formula  space group  system  theory  remark  result
monoclinic Sn$_2$Ba$_4$SO$_7$  C2/m  -  PBEsol  without LO-TO splitting  maximum zone-center phonon frequency (no LO-TO splitting) 614 cm-1
Ir7Hg  Fm-3m  -  PBEsol  -  lowest optical phonon frequency at Γ (imaginary shown as negative) 59.15 cm-1
BaZnSi  P63/mmc  -  rMS-RPBEl  -  ΔH$_f$ -0.35 eV atom⁻¹
tetragonal Al$_5$Ru$_2$Ta  I4/mmm  -  MACE-MPA-0 (machine-learned potential)  -  ΔH$_f$ -0.44 eV atom⁻¹
CrB-type yttrium monosilicide  -  -  HSE06  -  bulk modulus B 94 GPa
orthorhombic Al$_4$GaAsSb$_4$  Imm2  -  HSE06  -  computed smallest valence-to-conduction band gap at the same k-point 1.321 eV
CuBiTe3  Cmc21  -  MACE-MPA-0 (machine-learned potential)  -  lowest optical phonon frequency at Γ (imaginary shown as negative) 17.23 cm-1
tetragonal Zn$_4$Ag$_4$Pd  I4/mmm  -  HISS  -  computed band gap 0.00 eV
triclinic SnHg$_2$GeSb$_3$P  P1  pressurized to 4 GPa  PBEsol  -  unit-cell parameter a 6.163 Å; lattice constant b 5.937 Å; c 7.187 Å; density 7.586 g/cm³; average nearest-neighbor distance 2.505 Å; minimum first-shell coordination distance d$_{min}$ of Sb 2.612 Å
hexagonal Al$_4$Co$_2$Sc$_3$  P-6  FM  LDA  -  average DOS within approximately ±0.2 eV of the Fermi level 0.729 states/eV per atom; spin polarization near the Fermi level -7.62 %; highest spin moment of any atom 0.321 μ_B
triclinic C$_{28}$H$_{24}$N$_2$O$_4$S$_4$  P-1  pressurized to 1 GPa  rVV10  doubtful: the cell isn't fully relaxed  computed smallest valence-to-conduction band gap at the same k-point 1.110 eV
rhombohedral CrLi$_2$NaF$_6$  R-3  keeping the NaLi$_2$MoF$_6$ lattice  DSH  -  computed band gap 12.09 eV